First-principles data

| Formula | Method | Remark | Mass density [g/cm³] | Young's modulus E [GPa] | Mean number of nearest neighbours | Bond length averaged over all bonds [Å] | Formation energy [eV atom⁻¹] |
|---|---|---|---|---|---|---|---|
| non-crystalline Ge0.24Si0.26Te0.26Se0.24 | r²SCAN+rVV10 | a learned potential made the glass | 4.276 | 27.075 | 2.983 | 2.477 | -0.062 |